Simulation summary

Within GGA-PBEsol, a neutral Al vacancy in Ga2AlP3 in P3m1, trigonal (24 atoms per supercell, pure elements as reference) (remark: doubtful: it includes the strain energy of another functional's geometry) is found to have an E_f of 4.7 eV.